When Ag7CuGa8Te8S8 (space group P1, triclinic) is calculated with HSEsol, the magnetic moment is 0.00 μB/atom. When the platinum selenide Pt3Se4 (space group R-3m, rhombohedral) is calculated with vdW-DF-cx, the volume is 19.6 Å³/atom. When LaScSb (space group I4/mmm) (pair: La Sc) is calculated with PET-OMATPES, in a cluster expansion on structures that the potential relaxed and DFT didn't (remark: or higher), the disordering temperature by a learned potential's cluster expansion is 4000 K and the temperature of full disorder by a learned potential's cluster expansion is 4000 K. We ran r²SCAN on intermetallic Sc8Pd2Pt (space group C2/m, monoclinic) and found that its density is 5.52 g/cm³, its energy above competing phases is 27 meV/atom, its cohesive energy is 4.80 eV/atom and its states at Fermi level is 0.70 per eV per atom. We ran r2SCAN+rVV10 on DySbTe3 (space group R3m, rhombohedral) and found that its bulk modulus is 32 GPa. When intermetallic DyPt2In (space group P6_3/mmc, hexagonal) is calculated with GGA-PBEsol, the density is 14.10 g/cm³, the energy above competing phases is -19 meV/atom and the states at Fermi level is 0.54 per eV per atom. We ran G0W0 from r2SCAN on Li2CdSiSe4 (space group I-4) and found that its calculated band gap by G0W0 is 4.11 eV. When MgSnN2 (space group Pna21) is calculated with derived from HSE06, and from the study of doping limits (r2SCAN+rVV10, against HSE06's band edges), the span between the two doping limits is 1.66 eV. We ran r²SCAN on V2BN (space group Cmcm, orthorhombic) and found that its magnetic moment is 0.00 μB/atom. When AuGa (space group Pnma) is calculated with r²SCAN, the formation energy is -0.22 eV/atom. When Pb2GeTeSe2 (space group P3m1, trigonal) is calculated with HSE, the complexity factor of the holes in HSE06 is 3.9, the hole mass in HSE06, in the lightest direction is 0.20 mₑ, the hole mass in HSE06, in the heaviest direction is 0.34 mₑ, the least vertical distance from the holes' band to the next, near its edge, in HSE06 is 0.36 eV, the assured complexity factor of the holes in HSE06 is 2.7 and the assured density-of-states mass of the holes in HSE06 is 0.50 mₑ. When a (01-12)-oriented surface of Ba3MgNb2O9 (barium magnesium niobate) (space group P-3m1, trigonal) is calculated with r²SCAN (remark: may be polar), the surface energy is 1.62 J/m2.